compound; symmetry; method; result
YAlTiO5; Pbam; r²SCAN; "electrons per atom (filled shells, Y 4d) 1.1; band centre from the valence band top (filled shells, Y 4d) -2.48 eV; electrons per atom (filled shells, Al 3p) 0.6; band centre from the valence band top (filled shells, Al 3p) -3.49 eV; electrons per atom (filled shells, Ti 3d) 2.0; band centre from the valence band top (filled shells, Ti 3d) -3.00 eV"
Zr2TaCu6; P6/mmm; r²SCAN; "mean Bader basin volume (Zr) 14.0 Å³; mean Bader basin volume (Ta) 15.1 Å³; mean Bader basin volume (Cu) 14.4 Å³"
Th3NpN6; R-3, #148; r2SCAN shifted to the HSE06 gap; "calculated onset above band gap 0.23 eV; onset of direct absorption at 10 per μm 3.05 eV; direct absorption at 589 nm 0.00 per μm; efficiency of an ideal solar cell 0.5 μm thick by direct absorption 6.8 %"
SrAuAl; P-6m2, #187; r²SCAN; "mean Bader charge (Sr) 1.40 e; mean Bader charge (Au) -2.23 e; mean Bader charge (Al) 0.83 e"
Hf2BiAs; R3m, #160; r²SCAN; "absorption of a small sphere in water (400 to 700 nm) 13 μm²/μm³; absorption of a small sphere in water (700 to 1350 nm) 4.7 μm²/μm³"
Y3Fe4B4C3; I4/mmm, #139; r²SCAN; "shear modulus 88.5 GPa; Young's modulus 214 GPa; Poisson ratio 0.21; density 5.62 g/cm³; hydrostatic bulk modulus 123 GPa; universal anisotropy index 0.84"
AcB2O4I; P-1, #2; r²SCAN; "field gradient Vzz (Ac) -21.9 ×10²¹ V/m²; field gradient's asymmetry (Ac) 0.57; field gradient Vzz (I) 15.3 ×10²¹ V/m²; field gradient's asymmetry (I) 0.90; quadrupole coupling size (I) 254 MHz; highest NQR line (I) 68.4 MHz"
Y3Cu2Si4; C2/m, #12; r²SCAN; states at the Fermi level 0.40 per eV per atom
Sc5MgGa4; P4/mmm, #123; r²SCAN; "states at the Fermi level per eV per atom of its element (Sc 3d) 0.77; states at the Fermi level per eV per atom of its element (Ga 4s) 0.026; states at the Fermi level per eV per atom of its element (Ga 4p) 0.14"
La3MgCu3; Cmcm, #63; r²SCAN; "interband ε2 (0.5 eV) 85; interband ε2 (0.75 eV) 59; interband ε2 (1 eV) 50; interband ε2 (1.25 eV) 39; interband ε2 (1.5 eV) 27; interband ε2 (2 eV) 16"
RbYbO2; R-3m, #166; r²SCAN; "electrons per atom (filled shells, O 2p) 5.0; band centre from the valence band top (filled shells, O 2p) -2.28 eV"
TlPmMo2O8; P4/nnc, #126; r2SCAN shifted to the HSE06 gap; "refractive index at 589 nm (across c) 2.14; refractive index at 589 nm (along c) 2.18"
NaMnZr2F11; C2/m, #12; r2SCAN+U shifted to the HSE06 gap; "onset of direct absorption at 1 per μm 6.03 eV; calculated onset above band gap 0.45 eV; onset of direct absorption at 10 per μm 7.18 eV; direct absorption at 589 nm 0.00 per μm; efficiency of an ideal solar cell 0.5 μm thick by direct absorption 0.0 %"
VMoRh6; P-6m2; r²SCAN; "colour CIELAB (L*) 88; colour CIELAB (a*) -1; colour CIELAB (b*) -2; colour CIELAB (C*) 2"
YMn9Si2; I41/amd, #141; r²SCAN; "nearest neighbours (Mn–Si) 2.51 Å; nearest neighbours (Y–Mn) 3.20 Å"
Cs4PoO5; I4; HSE06; "calculated least direct gap 2.74 eV; calculated band gap with spin-orbit coupling 2.77 eV; calculated least direct gap with spin-orbit coupling 2.77 eV"